Formula  Space group  Functional  Bulk modulus K [GPa]
rhombohedral CuO₂Tl  R-3m  r²SCAN+U  111
tetragonal Al₂BaSi₂  I4/mmm  GGA-PBEsol  49